Computed values

When delafossite CuAlO2 (space group R-3m) is calculated with HSE06, the calculated smallest valence-to-conduction band separation at the same k-point is 3.99 eV, the theoretical density is 5.11 g/cm³ and the energy relative to the most stable decomposition products is -35 meV/atom. When it is measured, the density is 5.06 g/cm³ (delafossite).